Calculated properties

[scalar-relativistic PBE0] an isolated pair of neutral N and Ti atoms, lowest electronic state found, relative to the separate atoms (remark: not checked against measurements): pair potential V(r) at r = 0.1 Å = 11200.6 eV, pair potential V(r) at r = 0.125 Å = 7847.9 eV, pair potential V(r) at r = 0.15 Å = 5767.2 eV, pair potential V(r) at r = 0.2 Å = 3366.6 eV, pair potential V(r) at r = 0.25 Å = 2099.9 eV, pair potential V(r) at r = 0.3 Å = 1385.7 eV
[optB88-vdW//rev-vdW-DF2] SiBr3I(ads) → SiBr3(ads) + I(ads) on Si-terminated TaSi2(10-12) (remark: the same calculation in rev-vdW-DF2 missed its lab check): forward barrier Ea,fwd, referenced to the adsorbed reactant = 0.17 eV, transition-state energy referenced to the vapour-phase reactant = -0.48 eV
[DFT-PBEsol] La2Ru3Ge5 (Ibam, No. 72), at the r2SCAN equilibrium geometry, lattice constants ordered c < a < b: ballistic conductance per unit area across the (001) plane = 0.121 ×10¹⁵ S/m², ballistic conductance per unit area across the (100) plane = 0.0987 ×10¹⁵ S/m², ballistic conductance per unit area across the (010) plane = 0.0746 ×10¹⁵ S/m², ballistic conductance per unit area across the (110) plane = 0.0946 ×10¹⁵ S/m², ballistic conductance per unit area across the (101) plane = 0.122 ×10¹⁵ S/m², ballistic conductance per unit area across the (011) plane = 0.115 ×10¹⁵ S/m²
[RPBE//r2SCAN+rVV10] Cu (111), bare, reaction MoOCl4 → MoOCl3* + Cl*, 0.88 nm² surface unit cell (remark: r2SCAN+rVV10 missed its lab check on barriers): activation energy from the adsorbed state = 0.35 eV, ΔETS (vs. separated reactants) = 0.00 eV
[DFT-r2SCAN] amorphous indium gallium zinc oxide with an atomic ratio of In:Ga:Zn = 2:1:1, In atom (bonded to 6 O; 3.64 Å from the defect) at interstitial H (charge -1; as a hydroxyl; nearest metals Ga at 2.4 Å, Ga at 2.7 Å, In at 2.7 Å, Ga at 2.8 Å and Ga at 3.1 Å) (remark: such values missed their lab check, which had only other elements; a learned potential made the glass; the structure isn't a minimum in HSE06; it may ionize in a larger cell; metals trap two of the electrons, and in HSE06 such forms are almost never as stable as charge +1; the sign means little, as η is near 1): ¹¹⁵In NMR quadrupolar coupling parameter C_Q = -193 MHz, asymmetry ηQ of the quadrupole coupling tensor = 0.93
[harmonic transition-state theory on optB88-vdW//rev-vdW-DF2] reaction Ru(EtCp)(dmpd)* → Ru(CH3C(CH)CHC(CH2)CH3)(EtCp)* + H* on Ru(0001) precovered with 7.5 NH per nm², 1.59 nm² cell, dmpd: 2,4-dimethylpentadienyl (remark: the same calculation in rev-vdW-DF2 missed its lab check on clean surfaces' barriers; may be too fast, as any rise to the separated fragments isn't counted): log₁₀ of the forward rate constant kf (s⁻¹) at 200 °C = 5.4, log₁₀ of the forward rate constant kf (s⁻¹) at 300 °C = 6.7, log₁₀ of the forward rate constant kf (s⁻¹) at 400 °C = 7.6
[DFT-HSE06] alpha-Al2O3 (R-3c, No. 167), zinc on the aluminum site, charge +1, spin 1, about C3 symmetry, nucleus: Al with 6 O at 1.84 to 1.96 Å, 1.9 Å from the atom with the most spin, mean of 3 alike: Voronoi spin population of the atom = -0.004 electrons, s-projected spin magnetization within the atom's PAW sphere = -0.002 electrons, p-projected spin magnetization within the atom's PAW sphere = -0.002 electrons, atomic d spin population ρd (PAW sphere) = -0.001 electrons
[PBEsol (partly with r2SCAN force constants) + T-matrix and Boltzmann transport] ZnInGaO4 (R3m, No. 160), O vacancy, ordered structure, O site coordinated by 1 Zn and 3 In, neutral charge state, defect concentration 1×10²⁰ cm⁻³ (remark: the same calculation in r2SCAN missed its lab check; the real, disordered material conducts heat much less well; a lower structure may have been missed; this charge state may not be the stable one): average phonon-defect scattering rate at 0.5 THz = 0.19 ns⁻¹, average phonon-defect scattering rate at 1 THz = 5.1 ns⁻¹, average phonon-defect scattering rate at 1.5 THz = 220 ns⁻¹, average phonon-defect scattering rate at 2 THz = 71 ns⁻¹, average phonon-defect scattering rate at 3 THz = 48 ns⁻¹, average phonon-defect scattering rate at 4 THz = 56 ns⁻¹